| crystal | symmetry | functional | result |
|---|---|---|---|
| monoclinic C₇H₄AgNO₂S₂ | P2₁/c, No. 14 | r2SCAN+rVV10 | electric field gradient Vzz at Ag -15.9 ×10²¹ V/m²; η of the EFG at Ag 0.75; electric field gradient Vzz at N 5.51 ×10²¹ V/m²; η of the EFG at N 0.06; N quadrupolar coupling constant CQ (absolute value) 2.72 MHz; max. NQR freq. (N) 2.08 MHz |
| tetragonal Al₂Au₂Nd | P4/nmm, No. 129 | r2SCAN | ΔHf -0.82 eV atom⁻¹ |
| Zr4Ir2N | Fd-3m | r2SCAN | reflectivity at 450 nm 44 %; reflectivity at 550 nm 46 %; reflectivity at 633 nm 48 %; reflectivity at 650 nm 48 % |
| Ca7Bi3N2 | I4/mmm | r2SCAN+rVV10 | ρλ along the worst axis 97.5 ×10⁻¹⁶ Ω m² |
| Cs2Am(AsO4)2 | I41/amd | r2SCAN | magnetization M 0.38 μB/atom |
| rhombohedral ULa₆S₁₂ | R3̄, No. 148 | r2SCAN+rVV10 | mean atomic volume 27.3 A^3/atom |
| tetragonal Pr₂O₂IBr | P4mm, No. 99 | r2SCAN+rVV10 | energy offset between the first and second valence bands 0.00 eV |
| Ti2CuAu | P4mm | r2SCAN | DOS(EF) (with SOC) 0.53 per eV per atom |